Simulation summary

Crystal	Symmetry	Case	Functional	Strain energy per atom [meV atom⁻¹]	τ [GPa]
cesium dichloroiodate (CsICl<sub>2</sub>)	R-3m, no. 166	+1.5% shear deformation between [0001] and [1-100]	PBE+D3	0.165	0.092